Ag at the Σ5 symmetric tilt grain boundary with [001] tilt axis and (210) GB plane in bcc Mo, one solute atom per 0.89 nm² by DFT-PBEsol (remark: the same calculation in r2SCAN missed its lab check) → solute binding energy at the most stable site relative to a substitutional site in bulk Mo, negative if bound -1.08 eV